When Ca on Ga's site next to a vacancy of Ga in beta-Ga2O3 (C2/m) (on the Ga site with 4 O neighbours at a mean 1.84 Å and the Ga site with 6 O neighbours at a mean 2.00 Å, net spin 1 μB at charge -1 and 0 μB at charge -2) is calculated with DD-r²SCAN (remark: one charge is never the lowest (negative U); the carrier changes its orbital on the way; such barriers missed their lab check, and real ones can be far lower), the ΔEb for electron capture, q = -1 (classical, from potential energy curves along the configuration coordinate) is 0.05 eV and the Marcus barrier for electron capture in charge state -1 is 0.04 eV.
When the band of the O-H stretch of hydrogen-bonded OH bonded to two Al and Zn (the lower in wavenumber of 2 such; one mode per cell) at the reacting site after the step O-SiMe3* + ZnEt2 → O-ZnEt* + SiMe3Et (earlier: SiMe3(NMe2) binds at O-H and loses NMe2 as HNMe2) on hydroxylated α-Al₂O₃(0001) slab bearing 15.3 bridging OH per square nanometer of surface (simulation cell of 1.4 nm²) is calculated with DFT (PBEsol) (remark: not checked against measurements; another conformer than in r2SCAN+rVV10; the product may have lower forms), the integrated IR absorption intensity per cell, polarised along the surface normal is 1.8 km/mol.
We ran r2SCAN meta-GGA on low-density amorphous InGaZnO₄ (4.75 g/cm³) with one O atom replaced by F (O site coordinated by one Ga (1.88 Å), two In (2.10, 2.22 Å) and one Zn (2.47 Å) in the pristine host) (remark: a learned potential made the glass; not checked against measurements; one site in one model; may include the glass's own relaxation; includes a lasting rearrangement of the glass; a lower form of another sort isn't counted) and found that its (+1/−1) charge transition level below the CBM is -0.29 eV.
When the band of the bend of CH bonded to two C and Co (mixed with the skeletal bend at CH bonded to two C and Co; the 6th highest in wavenumber of 6 such; 5 modes per cell) at the reacting site after the step CoCp(CO)2 → Co(C5H5)(CO)* + CO* on uncovered (111) face of rhodium (simulation cell of 1.0 nm²) is calculated with rev-vdW-DF2 (remark: not checked against measurements; the product may have lower forms), the integrated IR absorption intensity per cell, polarised along the surface normal is 29 km/mol.
We ran PBEsol ΔSCF on r²SCAN+rVV10 geometries on a Cl atom (in Cl2HOV; bonded to V; one of 2 alike) of the adsorbed product of the step O-VCl3* + H2O + H2O → O-VCl2(OH)* + HCl + H2O (earlier: VCl4 binds at O-H and loses Cl as HCl) on α-cristobalite SiO₂(101) surface with 4.9 single silanol groups per nm² (adsorption density 0.61 nm⁻²) (remark: its lab check passed, but had no case like this; the product may have lower forms) and found that its Cl 2p3/2 core-level binding energy (CLBE, from the surface's pre-adsorption vacuum level, aligned to one measured peak) is 204.52 eV.
When a Zn atom (bonded to 4 O; 3.55 Å from the defect) at an O vacancy (charge +2; the missing O was bonded to 4 Zn; nearest metals Zn at 1.8 Å, Zn at 2.1 Å, Zn at 2.4 Å, Zn at 2.5 Å and Ga at 3.0 Å) in amorphous oxide of Ga and Zn in the atomic ratio 1:1 is calculated with LAK on r²SCAN geometries (remark: such values missed their lab check; a learned potential made the glass), the ⁶⁷Zn quadrupole coupling C_Q (eQV_zz/h) is 22.1 MHz.
When a surface Hf atom (bonded to 3 O and 4 F, and to N of the adsorbate; 2.6 Å below the adsorbate-free surface's top heavy atom) beside intact adsorbed Hf(NMe2)4 on amorphous HfO2 with 6.7 F per nm² (coverage 0.84 per nm²) is calculated with HSE06 ΔSCF on r²SCAN+rVV10 geometries (remark: its lab check passed, but had no case like this; one small patch, and a learned potential made the glass; the surface is metastable, as it has a lower form; its calibration, in a metal, may not carry over; less sure for a transition metal in a compound), the Hf 4f7/2 core-level binding energy (CLBE, from the surface's pre-adsorption vacuum level, aligned to one measured peak) is 22.55 eV.
We ran DD-r²SCAN on Ti-site Pt in antiferrodistortive SrTiO₃ (net spin moment: 0 μB for charge 0, 1 μB for charge -1) (remark: depends on the cell's size; may include a distortion of the host itself; such values missed their lab check) and found that its Franck–Condon energy EFC in final charge state 0, from the ground-state geometry of initial charge state -1 is 1.44 eV, its dimensionless Huang–Rhys coupling constant S for the defect relaxing in charge state 0 from its charge -1 geometry is 39, its ħω_eff, charge state q = 0, along the 0/-1 configuration coordinate is 32 meV, its ħω_eff, charge state q = -1, along the 0/-1 configuration coordinate is 30 meV and its full width at half maximum of the emission band at 0 K for hole capture at charge -1 is 0.58 eV.
When a dangling bond on an In atom bonded to two As and one O, close to the interface of In-terminated InAs(001) with Al₂O₃ (0.7 Å into the InAs from interface 2, the lower cation-terminated (001) face of InAs against Al2O3, total charge 0, reaction: among the atoms of In• + HF, a step that breaks In-As and F-H and forms In-O, In-H and Al-F) is calculated with HISS (remark: one path at one site in one model; not checked against measurements), the energy of the reaction-path starting point relative to the neutral dangling bond and HF at infinite separation is 0.95 eV.
When sigma-5 (210)[001] symmetric tilt grain boundary in fcc Cu with Pt impurity (Γ = 1/0.86 atoms/nm²) is calculated with r2SCAN meta-GGA (remark: only its sign was checked against measurements), the Rice-Wang ΔW_sep per solute, most favorable free-surface site on either side of the fracture (< 0 embrittling) is 0.23 eV and the ΔW_sep (solute at its lowest-energy fracture-surface site) is 0.04 J/m^2.
We ran r²SCAN on r²SCAN+rVV10 geometries on a C atom (in C5H2F6O2; bonded to 2 C and O) of reacted hexafluoroacetylacetone (enol) (inserted into a surface Si-Si bond) on NH₂- and H-passivated Si(100)-2×1 (one of each per dimer, NH₂ lining one side of the row and H the other) (adsorption density 0.85 nm⁻²) (remark: other products may be lower; less sure, as electrons probably drifted into a level that the hole pulls down) and found that its Q_Bader of C (final state, incl. core-hole charge) is -0.54 e and its extra electrons in the adsorbate's Bader volumes with the core hole relative to the ground state (overestimate of charge transfer) is 0.25.
We ran LC-ωPBE on an O vacancy near the interface of SiO2 on Si(110) (2.6 Å into the amorphous SiO2 from interface 1, total charge 0, reaction: Si-Si + a free H atom → Si• + H-Si, or a bridge of H) (remark: one path at one site in one model; not checked against measurements) and found that its relative energy of the initial state, neutral site plus free H atom as reference is 0.22 eV, its energy of the transition state relative to the neutral site alone and a free H atom is 2.11 eV and its final-state energy relative to the neutral site and a free H atom is -1.02 eV.
We ran r²SCAN+rVV10 on r²SCAN geometries on one impact of a neutral 25 eV Cl atom on a-Si₃N₄ with F and NH after structural rearrangement (incident along the surface normal, on a trajectory passing 1.77 Å from the H atom 0.7 Å above the top and 1.30 Å from the N atom at the top, substrate at 0 K, at the moment of maximum force on the projectile) (remark: not checked against measurements; one trajectory, not a mean; a learned potential made the glass) and found that its potential energy V (zero for the slab at rest with the projectile far away) is 10.20 eV.
When an O atom (neighbours Ga at 1.85 Å (which has 4 O), Ga at 1.90 Å (5 O), In at 2.10 Å (6 O); 2.37 Å from the defect) at an O vacancy (charge +2; the missing O was bonded to 1 In and 2 Ga; nearest metals In at 2.3 Å, Ga at 2.5 Å, Ga at 2.9 Å, Ga at 3.1 Å and Ga at 3.3 Å) in amorphous In-Ga oxide (In:Ga = 1:5) (1 eV broadening, energy scale calibrated to ZnO's measured peak) is calculated with r²SCAN with half a core hole (remark: such values missed their lab check; a learned potential made the glass; includes a lasting rearrangement of the glass), the O K-edge onset energy (σ = 0.25 Mb) is 532.03 eV, the intensity-weighted mean energy of the O K-edge absorption (528–548 eV) is 539.43 eV, the photon energy of the 1st of 5 absorption maxima at the oxygen K edge is 533.6 eV, the O K-edge XAS peak position (peak 2 of 5) is 534.9 eV, the O K-edge XAS peak energy E_peak (3rd of 5) is 537.4 eV and the O K-edge XANES peak energy (peak 4 of 5) is 541.1 eV.
When Zr-site Ir in monoclinic ZrO₂ (charge +3, spin 2, about C1 symmetry, nucleus: Ir with 6 O at 1.86 to 2.00 Å, part of the defect and with the most spin) is calculated with HSE06 hybrid DFT (remark: transition-metal guests' couplings missed their lab check; much of the isotropic part may be the PAW potential's error; the PAW potential made test molecules' isotropic parts too large; the orbital term is left out, and may be large; the isotropic part lacks core polarization; in a test radical the isotropic part was over 25% off the all-electron value), the ¹⁹³Ir isotropic hyperfine parameter a is -55.7 MHz.
We ran r2SCAN meta-GGA on a Zn atom (bonded to 4 O; to 5 O without the defect; 2.56 Å from the defect) at an O vacancy holding two H (charge +2; as one H on metal and a hydroxyl; the missing O was bonded to 4 Zn; nearest metals Zn at 1.7 Å, Zn at 2.0 Å, Zn at 2.2 Å, Zn at 2.6 Å and In at 3.1 Å) in amorphous oxide of In and Zn in the atomic ratio 1:5 (remark: such values missed their lab check; a learned potential made the glass; includes a lasting rearrangement of the glass) and found that its ⁶⁷Zn quadrupole coupling C_Q (eQV_zz/h) is -23.2 MHz and its η (EFG) is 0.75.
We ran CCSD(T)//ωB97X-D3(BJ) on SiH₂ICH₂CH₃ + Zn(C₂H₅)₂ → SiH₂(CH₂CH₃)₂ + Zn(C₂H₅)I (gas-phase ligand exchange) (remark: not checked against measurements) and found that its enthalpy change of the reaction at 298 K is -92.4 kJ mol⁻¹.
When Zn₂SnO₄ (P₄₁₂₂) doped to 3.1×10²¹ cm⁻³ with Ce on the Sn sublattice (25% of sites) (periodic neutral impurities, r2SCAN lattice of the undoped host, spin-orbit coupling neglected) is calculated with r2SCAN meta-GGA (remark: not checked against measurements), the change in VBM energy due to doping, with the host atom cores as reference is 0.002 eV, the unfolded spectral weight of the valence band maximum is 93 %, the percentage contribution of cerium to the valence band maximum (VBM) is 0.9 %, the dopant-induced CB edge shift (host-core reference) is 0.339 eV, the Bloch character retained by the conduction band edge is 74 % and the proportion of the CBM wavefunction residing on Ce is 7.5 %.
When the aqueous Sn(OH)₃-OSn(OH)₃ + H₃PO₄ reaction (Sn–O cleavage, SnO₂ cluster model) (pathway with the entering group first bound to the metal, at 1 M etchant with 3 more explicit waters) is calculated with ωB97M-V/C-PCM//B3LYP-D4 (remark: this method missed its lab check; the change with temperature is unreliable; the metal has fewer neighbors than in many solids, so may react far more easily than its film; the metal may hold too few waters; ωB97M-V's barriers on metals are below measured ones; forms with a further bridge, which can be much lower, were left out), the log10 of the pseudo-first-order Eyring rate constant per bond in s⁻¹ at 160 °C and 1 mol/L etchant is 5.6.
We ran r²SCAN+rVV10 on an m-Hf₀.₅Zr₀.₅O₂ (011) slab in vacuum (P21/c, 8 cation layers) (cations ordered in alternating Hf and Zr planes, 3 HCl per surface, in-plane cell area 38 Å²) (remark: not checked against measurements; some molecules are loosely bound and turn easily; sensitive to the arrangement of H) and found that its mean cation–anion bond length in cation layer 7 (numbered from the higher-vacuum-level side) is 2.147 angstrom and its mean cation–anion bond length in cation layer 8 (numbered from the higher-vacuum-level side) is 2.231 angstrom.
We ran RPBE//r²SCAN+rVV10 on the reaction Hf* + 4 F* + 2 HCl(g) → Hf vacancy + HfF2Cl2(g) + 2 HF(g) at a top Hf atom (originally bonded to 6 F) on HfF₄(1̄11) (cell area 1.78 nm²) (remark: r2SCAN+rVV10 missed its lab check on which materials etch) and found that its overall ΔE per removed atom is 1.59 eV.
When a Zn atom (neighbours O at 1.90, 1.91 and 1.94 Å; nearest metal In at 2.97 Å; 1.89 Å from the defect) at an O vacancy with one H 2.0 Å away (charge 0; as H on metal; the missing O was bonded to 2 In and 2 Zn; the metals nearest to the vacant site are Zn at 1.9 Å, In at 2.0 Å, In at 2.2 Å, Zn at 3.0 Å and Zn at 3.3 Å) in amorphous In-Zn oxide (In:Zn = 1:2) is calculated with r2SCAN meta-GGA (remark: not checked against measurements; a learned potential made the glass; it may ionize in a larger cell; the isotropic part lacks core polarization; this form is never the stable one in HSE06), the Fermi contact term a_iso for ⁶⁷Zn is 62.5 MHz, the smallest-magnitude principal component of the zinc-67 hyperfine interaction is 55.9 MHz, the principal value of A(⁶⁷Zn) with the second-largest magnitude is 57.9 MHz and the largest-magnitude principal value of the ⁶⁷Zn hyperfine tensor is 73.7 MHz.
We ran r²SCAN+rVV10 on α-PbO2-type TiO2 with 1 Lu for Ti and 1 F for O in 16 formula units (lowest arrangement found, stress-free, space group P1) (remark: not checked against measurements; the α-PbO2-type cell's phonons weren't tested) and found that its min(a, b, c) is 4.571 angstrom, its middle lattice parameter is 4.922 angstrom, its longest unit-cell edge is 5.514 angstrom, its V/Z is 31.01 Å3 and its maximum displacement from an ideal lattice site is 0.26 angstrom.
When BP (space group F-43m) doped with Se to 2.7×10²¹ cm⁻³ (6.25% substitution of P) (periodic neutral impurities, r2SCAN lattice of the undoped host, spin-orbit coupling neglected) is calculated with LAK on r²SCAN geometries (remark: not checked against measurements), the EF − E_CBM of the pure host at equal electron concentration with a homogeneous compensating background charge is 0.462 eV.
We ran r2SCAN meta-GGA on substitutional N neighboring substitutional Sb in α-Ge (lowest-energy configuration for each charge state) and found that its lowest eigenvalue of the elastic dipole tensor in charge state 0 (positive for lattice expansion) is -10.7 eV, its P2 (q = 0), elastic dipole tensor eigenvalue with P1 ≤ P2 ≤ P3 (positive for expansion) is -10.7 eV and its largest principal value of the elastic dipole tensor in charge state 0 (positive for lattice expansion) is 7.9 eV.
When Ga-site Au in zincblende GaAs (net spin moment: 2 μB for charge 0, 1 μB for charge -1) is calculated with DD-r²SCAN (remark: the spin is unsure; such values missed their lab check), the photon energy of vertical emission on electron capture at charge 0, if radiative is 0.79 eV, the vertical defect-to-conduction-band transition energy, initial charge -1 is 1.00 eV, the Eem^vert (h⁺ capture, initial q = -1) is 0.35 eV and the E_opt (vertical), hole photoionization to the valence band from charge 0 is 0.56 eV.
When Si on B's site next to a vacancy of N in BN (F-43m) (charge -1, spin 1/2, about C1 symmetry, nucleus: B with 3 N at 1.54 to 1.56 Å and 1 Si at 2.14 Å, with the most spin) is calculated with HSE06 hybrid DFT (remark: in a test radical the isotropic part was over 25% off the all-electron value), the a_iso(¹¹B) is 187 MHz and the axial part b of the boron-11 hyperfine tensor (where A∥ = a + 2b) is 28.7 MHz.
When an O atom (of a hydroxyl; neighbours Ga at 1.93 Å (which has 5 O), Zn at 2.18 Å (5 O), Zn at 2.24 Å (5 O); H at 0.971 Å; 0.97 Å from the defect) at interstitial H (charge +1; as a hydroxyl; nearest metals Ga at 2.3 Å, Zn at 2.6 Å, Zn at 2.6 Å, Ga at 3.0 Å and Zn at 3.3 Å) in amorphous oxide of Ga and Zn in the atomic ratio 2:1 is calculated with LAK ΔSCF on r²SCAN geometries (remark: a learned potential made the glass; without the cell's charged background, about 0.2 eV higher per unit of positive charge), the EB(O 1s) − ⟨EB(O 1s, defect-free film)⟩ is 1.75 eV.
We ran HSE06 hybrid DFT on C-site O neighboring Si-site Ti in 4H-SiC (4H polytype, charge +1, spin 1/2, on the hexagonal site of C and the quasi-cubic site of Si, about Cs symmetry, nucleus: Ti with 3 C at 2.00 to 2.14 Å and 1 O at 2.13 Å, part of the defect and with the most spin) and found that its net spin within the atom's Voronoi cell is 0.859 electrons, its integrated s spin density inside the atomic PAW sphere is 0.007 electrons, its local p-channel spin population (PAW-sphere projection) is 0.005 electrons and its Nd↑ − Nd↓ in the atom's PAW sphere is 0.796 electrons.
When AlH(CH₃)₂* → Al(CH₃)₂* + H* on Br-precovered, Al-terminated Al₃Ta(110) (7.2 Br/nm²) (A = 1.4 nm²) is calculated with r²SCAN+rVV10//rev-vdW-DF2 (remark: the same calculation in rev-vdW-DF2 missed its lab check on clean surfaces' barriers; the layer has a lower arrangement that the search missed; the barrier may be too high, as the path starts above the reactants' lowest state; the saddle has no imaginary mode on a rigid slab; the surface itself rearranges; counts from the reactant's rearranged layer; the top may be too high, as its layer is in a higher form than the reactant's; may include a further rebuilding of the surface; any barrier to entering the layer is left out), the Ea,app (from the gas-phase reactant) is -0.19 eV.
We ran r²SCAN ΔSCF on r²SCAN+rVV10 geometries on a surface Ta atom (bonded to 5 N, and to Cl and Ta of the adsorbate; 0.5 Å below the adsorbate-free surface's top heavy atom; one of 2 alike) beside intact adsorbed TaCl5 on clean, distorted cubic TaN(100) surface (adsorption density 0.65 nm⁻²) (remark: its lab check passed, but had no case like this; the thin slab distorts; the surface is metastable, as it has a lower form; the slab is probably too thin, so it may be 0.4 eV off; its calibration, in a metal, may not carry over) and found that its Ta 4f7/2 core-level binding energy (CLBE, Fermi-level reference, aligned to one measured peak) is 23.86 eV.
When Si-site Al neighboring O-site N in hafnon (HfSiO₄) (C1 geometry, q = +3) is calculated with HSE06 at r²SCAN's lattice, the length of the defect's N-O bond is 1.150 angstrom.